Simulation summary

DFT-r2SCAN gives MgCaSr2F8 (space group I4/mmm, #139) a volume per atom of 13.9 A^3/atom.